When a Ga atom (neighbours O at 1.84, 1.87, 1.88 and 1.92 Å; nearest metal Ga at 2.82 Å; 2.29 Å from the defect) at an O vacancy (charge +2; the missing O was bonded to 1 Ga and 3 Zn; nearest metals Ga at 2.3 Å, Zn at 2.6 Å, Zn at 3.1 Å, Zn at 3.5 Å and Ga at 3.6 Å) in amorphous InGaZnO4 of low density (5.53 g/cm³) is calculated with r²SCAN (remark: such values missed their lab check; a learned potential made the glass), the ⁷¹Ga quadrupolar coupling constant C_Q is 33.7 MHz and the EFG tensor asymmetry is 0.35.